Simulation summary

Within HISS, the complex formed by a missing C atom and substitutional B on the Si site in 4H-SiC (P6$_3$mc, hexagonal) (on the hexagonal site of C and the quasi-cubic site of Si, net spin 1 μB at charge 0 and 0 μB at charge -1) (remark: such values missed their lab check) is found to have a reorganisation energy λ for q = 0, starting at the q = -1 equilibrium geometry of 0.58 eV, a Huang–Rhys factor in charge state 0, starting from the geometry of charge state -1 of 15, a ħω_eff, charge state q = 0, along the 0/-1 configuration coordinate of 35 meV, a reorganisation energy λ for q = -1, starting at the q = 0 equilibrium geometry of 0.42 eV, a Huang–Rhys factor in charge state -1, starting from the geometry of charge state 0 of 10 and a ħω_eff, charge state q = -1, along the 0/-1 configuration coordinate of 36 meV. Within r2SCAN meta-GGA, substitutional Zr on the Hf site in monoclinic HfO$_2$ (P2$_1$/c, monoclinic) (net spin 0 μB at charge 0 and 1 μB at charge -1) (remark: one charge would lose its carrier to a band; from an extrapolated curve; such values missed their lab check) is found to have a reorganisation energy λ for q = -1, starting at the q = 0 equilibrium geometry of 0.48 eV and a Huang–Rhys factor in charge state -1, starting from the geometry of charge state 0 of 12. Within HSE06 hybrid DFT, interstitial Rh in wurtzite GaN (P63mc) (net spin 1 μB at charge 0 and 0 μB at charge -1, in a metastable form at charge 0) (remark: such values missed their lab check) is found to have a reorganisation energy λ for q = 0, starting at the q = -1 equilibrium geometry of 0.57 eV, a Huang–Rhys factor in charge state 0, starting from the geometry of charge state -1 of 11, a ħω_eff, charge state q = 0, along the 0/-1 configuration coordinate of 45 meV, a reorganisation energy λ for q = -1, starting at the q = 0 equilibrium geometry of 0.55 eV, a Huang–Rhys factor in charge state -1, starting from the geometry of charge state 0 of 11 and a ħω_eff, charge state q = -1, along the 0/-1 configuration coordinate of 43 meV. Within DD-r2SCAN, substitutional N on the O site in InGaZnO$_4$ (P2/m, monoclinic) (with its cations ordered, on the O site with 2 Ga + 2 Zn neighbours at a mean 1.99 Å, net spin 1 μB at charge +2 and 2 μB at charge +1, in a metastable form at charge +1) (remark: one charge is never the lowest (negative U); from an extrapolated curve; such values missed their lab check) is found to have a reorganisation energy λ for q = +1, starting at the q = +2 equilibrium geometry of 0.87 eV and a Huang–Rhys factor in charge state +1, starting from the geometry of charge state +2 of 33. Within r2SCAN meta-GGA, Mg on Si's site next to interstitial H in α-quartz SiO2 (P3221) (net spin 0 μB at charge +1 and 1 μB at charge 0, in a metastable form at charge 0) (remark: it has rearranged away from the named sites; such values missed their lab check) is found to have a reorganisation energy λ for q = 0, starting at the q = +1 equilibrium geometry of 4.52 eV. Within HISS, substitutional Ag in c-Si (net spin 1 μB at charge 0 and 2 μB at charge -1) (remark: the spin is unsure; such values missed their lab check) is found to have a reorganisation energy λ for q = 0, starting at the q = -1 equilibrium geometry of 0.11 eV, a Huang–Rhys factor in charge state 0, starting from the geometry of charge state -1 of 5.8, a ħω_eff, charge state q = 0, along the 0/-1 configuration coordinate of 19 meV, a reorganisation energy λ for q = -1, starting at the q = 0 equilibrium geometry of 0.13 eV, a Huang–Rhys factor in charge state -1, starting from the geometry of charge state 0 of 6.2 and a ħω_eff, charge state q = -1, along the 0/-1 configuration coordinate of 22 meV. Within HSE06 hybrid DFT, substitutional Re on the Si site in β-Si$_3$N$_4$ (net spin 1 μB at charge 0 and 0 μB at charge -1) (remark: such values missed their lab check) is found to have a reorganisation energy λ for q = 0, starting at the q = -1 equilibrium geometry of 0.66 eV, a Huang–Rhys factor in charge state 0, starting from the geometry of charge state -1 of 14, a ħω_eff, charge state q = 0, along the 0/-1 configuration coordinate of 37 meV, a reorganisation energy λ for q = -1, starting at the q = 0 equilibrium geometry of 0.67 eV, a Huang–Rhys factor in charge state -1, starting from the geometry of charge state 0 of 14 and a ħω_eff, charge state q = -1, along the 0/-1 configuration coordinate of 38 meV. C at an interstitial site in diamond-cubic Ge (net spin 0 μB at charge 0 and 1 μB at charge -1) was studied in HISS (remark: the spin is unsure; a lower electronic state was found; such values missed their lab check), where its reorganisation energy λ for q = 0, starting at the q = -1 equilibrium geometry equals 1.06 eV and its reorganisation energy λ for q = -1, starting at the q = 0 equilibrium geometry equals 0.21 eV.